DFT results

With PBEsol ΔSCF on r2SCAN+rVV10 geometries, we obtain for a surface Hf atom (bonded to 6 O; 1.7 Å below the adsorbate-free surface's top heavy atom) beside the adsorbed product of the step O-H* + O-Hf(NEtMe)3* → (O)2Hf(NEtMe)2* + HNEtMe (earlier: Hf(NEtMe)4 binds at O-H and loses NEtMe as HNEtMe) on amorphous HfO2 surface with OH at an areal density of 6.7 nm⁻² (adsorbed at a surface density of 0.84 × 10¹⁴ per cm²) (remark: its lab check passed, but had no case like this; one small patch, and a learned potential made the glass; its calibration, in a metal, may not carry over; the product may have lower forms; less sure for a transition metal in a compound) an EB(Hf 4f7/2) (adsorbate-free surface E_vac = 0, calibrated to one experimental line) of 20.15 eV.